Simulation summary

We ran r²SCAN+D3(BJ)-ATM+SOC on a neutral V<sub>Pt</sub> center (site 3 of 4) in Pt<sub>4</sub>Cu<sub>2</sub>Al<sub>9</sub> (P3m1) (45-atom cell) and found that its near-Fermi-level density of states (DOS, window half-width ≈ 0.4 eV) is 0.205 states/eV per atom. When Zr<sub>5</sub>Pb<sub>3</sub>Se (P6<sub>3</sub>/mcm) is calculated with DFT (r2SCAN), the near-Fermi-level density of states (DOS, window half-width ≈ 0.4 eV) is 0.473 states/eV per atom. When a (110)-oriented surface of YZr<sub>2</sub>Zn (P4mm) (9.3 Å film) is calculated with BEEF-vdW (remark: doubtful: it includes the strain energy of another functional's geometry), the surface energy is 1.29 J/m^2. When a (11-20)-oriented surface of CsCdBiBr<sub>6</sub> (P312) (10.9 Å film) is calculated with DFT (PBEsol), the E<sub>vac</sub> − E<sub>CBM</sub> is 3.72 eV. When a neutral V<sub>In</sub> center (site 2 of 4) in In<sub>4</sub>Ga<sub>3</sub>P<sub>6</sub>As (Imm2) (28-atom cell) is calculated with HLE16 (remark: doubtful), the total spin magnetic moment of the cell is 2.973 μB. We ran DFT (r2SCAN) on a Se<sub>Te</sub> center (site 3 of 4) in Mo<sub>3</sub>VTe<sub>8</sub> (P-6m2) (1 in 24) (remark: doubtful: it includes the strain energy of another functional's geometry) and found that its substitutional energy is -0.56 eV. When a (110)-oriented surface of Y<sub>8</sub>FeGa<sub>2</sub> (C2/m) (9.5 Å film) is calculated with DFT (r2SCAN), the near-Fermi-level density of states (DOS, window half-width ≈ 0.2 eV) is 1.108 states/eV per atom. When NbMnRu<sub>2</sub> (P4/mmm) is calculated with DFT (PBEsol), the near-Fermi-level density of states (DOS, window half-width ≈ 0.4 eV) is 0.656 states/eV per atom, the degree of spin polarisation around E<sub>F</sub> is 25.92 % and the largest atomic spin magnetic moment is 3.296 μB. We ran DFT (r2SCAN) on the (100) surface of MgAu8Al2 (C2/m) (13.8 Å film) (remark: doubtful) and found that its near-Fermi-level density of states (DOS, window half-width ≈ 0.2 eV) is 0.228 states/eV per atom. When the (100) surface of FrNa2P (Pmmn) (9.9 Å film) is calculated with HSE12s, the IP is 2.87 eV. We ran HISS on a neutral Y<sub>Al</sub> center in CaY<sub>2</sub>AlO (P4/mmm) (30-atom cell) and found that its near-Fermi-level density of states (DOS, window half-width ≈ 0.4 eV) is 0.473 states/eV per atom. We ran DFT (PBEsol) on BaPbAl<sub>4</sub>O<sub>8</sub> (Pm) and found that its hole conductivity effective mass (directional harmonic mean) is 1.626 m_0, its Voigt–Reuss–Hill shear modulus is 38.87 GPa, its E<sub>VRH</sub> is 99.78 GPa, its maximum phonon frequency at Γ (simulation cell) is 874.0 cm^-1, its alloy formation enthalpy from the Ama2 parent compounds BaAl<sub>2</sub>O<sub>4</sub> and PbAl<sub>2</sub>O<sub>4</sub> is 1.692 meV/atom and its Poisson's ratio ν<sub>H</sub> in the Hill approximation is 0.284. When a sheet of HgVO3 (P-1) (2 layers) is calculated with N12-SX, the computed smallest direct gap is 3.156 eV. We ran DFT (PBEsol) on Mn substituting for Zn (site 1 of 2) in Cd3ZnS4 (P3m1) (1 in 6) and found that its total spin magnetic moment of the cell is 5 μB and its largest atomic spin magnetic moment is 4.200 μB. We ran optB86b-vdW on SnCdHg<sub>2</sub>S<sub>4</sub> (I-4) (remark: doubtful: it includes the strain energy of another functional's geometry) and found that its alloy formation enthalpy from the I-42m parent compounds SnHg<sub>3</sub>S<sub>4</sub> and SnCd<sub>3</sub>S<sub>4</sub> is 1.466 meV/atom. When a S<sub>O</sub> center (site 4 of 11) in Bi<sub>4</sub>Ta<sub>2</sub>O<sub>11</sub> (P-1) (1 in 22) is calculated with BLYP (remark: doubtful: it includes the strain energy of another functional's geometry), the substitutional energy is 2.93 eV. We ran hybrid DFT (HSE06) on Sc<sub>2</sub>BiTe (R3m) and found that its near-Fermi-level density of states (DOS, window half-width ≈ 0.4 eV) is 0.511 states/eV per atom. We ran WC on Ba2ZnNSb (P21/m) and found that its volume is 27.9 Å³/atom. When a (100)-oriented surface of Cs<sub>4</sub>TeHI (I4mm) (11.3 Å film) is calculated with PET-OMat-S (machine-learned potential), the surface energy is 0.12 J/m^2. When a (001)-oriented slab of Fe<sub>3</sub>Co<sub>4</sub> (about 10 Å thick ({100} on the underlying cubic axes)) is calculated with DFT (PBEsol), the work function Φ is 4.16 eV. We ran WC on a neutral Vac<sub>Mg</sub> center (site 3 of 3) in Mg<sub>6</sub>VZnO<sub>8</sub> (P4/mmm) (32-atom cell) and found that its total spin magnetic moment of the cell is 4 μB and its largest atomic spin magnetic moment is 1.842 μB. We ran hybrid DFT (HSE06) on a neutral V<sub>Cl</sub> center in CsCaSbCl<sub>6</sub> (P312) (27-atom cell, from the pure elements) and found that its defect formation energy is 2.74 eV. We ran DFT (r2SCAN) on a (101)-oriented slab of TaAs<sub>2</sub> (about 10 Å thick) and found that its work function Φ is 4.91 eV. We ran DFT (PBEsol) on a neutral Ti<sub>i</sub> center in TiPt<sub>5</sub>P (P4/mmm) (28-atom cell, from the pure elements) and found that its defect formation energy is 2.25 eV.